Calculated properties

With r²SCAN, we obtain for a Zn atom (bonded to 4 O; 2.58 Å from the defect) at interstitial H (charge +1; as a hydroxyl; nearest metals Zn at 2.6 Å, Ga at 2.6 Å, Zn at 2.7 Å, In at 2.8 Å and In at 3.2 Å) in non-crystalline InGaZnO4 formed by cooling at 3 kelvin per picosecond (remark: not checked against measurements; a learned potential made the glass; includes a lasting rearrangement of the glass; without the cell's charged background, about 0.2 eV higher per unit of positive charge; with the core hole its sign may differ) an initial-state Zn 1s binding-energy shift (relative to its element's mean in the defect-free film) of 0.24 eV and an initial-state Zn 1s binding-energy shift (relative to the same atom without the defect) of 0.18 eV.